Compound; Space group; System; Method; Remark; Result
rock-salt magnesium monoxide; -; V_O-V_O pair, charge +1, spin 1/2, about D2h symmetry, nucleus: Mg with 5 O at 2.03 to 2.10 Å, with the most spin, mean of 4 alike; DD-PBE0 on HSE06 geometries; -; "²⁵Mg nuclear quadrupole coupling constant 4.80 MHz; ∫(ρ↑ − ρ↓) dV over the atom's Voronoi cell 0.099 electrons"
monoclinic HfO2; P21/c; Mg on Hf's site next to a vacancy of O, charge +1, spin 1/2, on the O site with 3 Hf at a mean 2.08 Å, about C1 symmetry, nucleus: Mg with 6 O at 2.07 to 2.18 Å, part of the defect, 2.18 Å from the atom with the most spin; PBEsol on HSE06 geometries; this charge is never the stable one; "²⁵Mg nuclear quadrupole coupling constant -7.26 MHz; ∫(ρ↑ − ρ↓) dV over the atom's Voronoi cell -0.003 electrons"
4H-carborundum; -; Mg_Si-V_C pair, 4H polytype, charge -1, spin 1/2, on the hexagonal site of C and the quasi-cubic site of Si, about Cs symmetry, nucleus: Mg with 3 C at 2.09 to 2.12 Å, part of the defect, 3.0 Å from the atom with the most spin; r2SCAN on HSE06 geometries; -; "²⁵Mg nuclear quadrupole coupling constant 16.6 MHz; ∫(ρ↑ − ρ↓) dV over the atom's Voronoi cell 0.029 electrons"
low quartz (silicon(IV) oxide); -; Mg_Si-H_i pair, charge 0, spin 1/2, about C1 symmetry, nucleus: Mg with 4 O at 1.80 to 1.99 Å, part of the defect, 1.89 Å from the atom with the most spin; PBEsol on HSE06 geometries; -; "²⁵Mg nuclear quadrupole coupling constant -19.2 MHz; ∫(ρ↑ − ρ↓) dV over the atom's Voronoi cell -0.005 electrons"
tetragonal strontium titanium oxide; -; Mg_Ti, charge -1, spin 1/2, about C1 symmetry, nucleus: Mg with 6 O at 2.02 to 2.10 Å, part of the defect, 2.1 Å from the atom with the most spin; hybrid DFT (HSE06); "this charge is never the stable one; some of the distortion may be the host's own"; "²⁵Mg nuclear quadrupole coupling constant 3.46 MHz; asymmetry parameter η 0.31; ∫(ρ↑ − ρ↓) dV over the atom's Voronoi cell 0.003 electrons; integrated d spin density inside the atomic PAW sphere 0.001 electrons"
bixbyite indium sesquioxide; Ia-3; Mg_In, charge 0, spin 1/2, on the In site with 6 O at a mean 2.19 Å, about C2 symmetry, nucleus: Mg with 6 O at 2.09 to 2.17 Å, part of the defect, 2.09 Å from the atom with the most spin; DD-PBE0 on HSE06 geometries; "a lower, rearranged state exists; the sign means little, as η is near 1"; ²⁵Mg nuclear quadrupole coupling constant 4.01 MHz